1. 3R-niobium disulphide: r²SCAN+rVV10 shifted to the HSE06 gap calculated onset–gap separation (E$_{onset}$ − E$_{gap}$) 0.14 eV, threshold energy for direct absorption of 10 per micrometer 0.73 eV, absorption coefficient at 589 nm from direct transitions 13 per μm, ideal solar cell efficiency for a 0.5 μm thick absorber with direct absorption only 15.0 %
2. CeZr2F11 in Ibam: HSE06 calculated smallest valence-to-conduction band separation at the same k-point 4.26 eV
3. Sn2SeS in Pmc21: r²SCAN+rVV10 elastic stiffness C44 22.6 GPa, elastic stiffness C55 22.7 GPa, elastic stiffness C66 36.4 GPa
4. CuLaSe$_{2}$ in P2$_{1}$/c, monoclinic: r²SCAN+rVV10 magnitude of e²qQ/h at the Cu site 6.36 MHz, highest zero-field quadrupole resonance frequency of the Cu nuclei 3.18 MHz
5. InPt$_{5}$Te in P4/mmm, tetragonal: r²SCAN interband contribution to ε$_{2}$ at 0.5 eV 36, interband contribution to ε$_{2}$ at 0.75 eV 37, interband contribution to ε$_{2}$ at 1 eV 34, interband contribution to ε$_{2}$ at 1.25 eV 41, interband contribution to ε$_{2}$ at 1.5 eV 39, interband contribution to ε$_{2}$ at 2 eV 30
6. MnCo2ZnN in P4/mmm: r²SCAN total magnetic moment per atom 1.18 μB per atom
7. AuCuAg$_{2}$O$_{4}$ in Immm, orthorhombic: r²SCAN+rVV10 (remark: elastically unstable) crystal density 8.04 g/cm^3
8. GaNpO$_{6}$H$_{2}$ in P$\bar{1}$, triclinic: r²SCAN shifted to the HSE06 gap threshold energy for direct absorption of 1 per micrometer 3.30 eV, calculated onset–gap separation (E$_{onset}$ − E$_{gap}$) 0.34 eV, threshold energy for direct absorption of 10 per micrometer 4.08 eV, absorption coefficient at 589 nm from direct transitions 0.00 per μm, ideal solar cell efficiency for a 0.5 μm thick absorber with direct absorption only 2.3 %
9. PtSc$_{2}$Y in Cmcm, orthorhombic: r²SCAN average Y Bader charge 1.30 e, average Sc Bader charge 1.05 e, average Pt Bader charge -3.40 e
10. Al$_{13}$La$_{4}$ in C2/m, monoclinic: r²SCAN plasma frequency 2.64 eV, r.m.s. Fermi speed 4.52 ×10⁵ m/s, electrical resistivity times electron MFP 34.1 ×10⁻¹⁶ Ω m², minimum plasma frequency 2.23 eV, maximum Drude plasma frequency 3.07 eV, ρλ along the most favorable axis 24.9 ×10⁻¹⁶ Ω m²
11. Ga$_{5}$Er$_{3}$ in Pnma, orthorhombic: r²SCAN average Er Bader charge 1.46 e, average Ga Bader charge -0.88 e
12. Tb₄FeGa₁₂ in Im3̄m: r²SCAN average Tb Bader charge 1.40 e, average Fe Bader charge -0.08 e, average Ga Bader charge -0.46 e
13. Al$_{9}$Pd$_{3}$La$_{2}$ in C2/c, monoclinic: r²SCAN N(E$_{F}$) 0.39 per eV per atom
14. PbAgPr in P6$_{3}$mc, hexagonal: r²SCAN average interband ε₂ between 800 and 2500 nm 19
15. Mg$_{7}$Ba$_{2}$F$_{18}$ in P$\bar{1}$, triclinic: r²SCAN ΔH$_{f}$ -3.92 eV per atom
16. AuIr$_{2}$Ca$_{8}$ in Cm, monoclinic: r²SCAN average Ca Bader charge 1.15 e, average Ir Bader charge -3.42 e, average Au Bader charge -2.36 e